At the PBEsol level, a two-dimensional structure of SiGeS2Se2 (remark: doubtful: the k-mesh, or the interpolation on it, may be too coarse) shows a WF of 5.47 eV.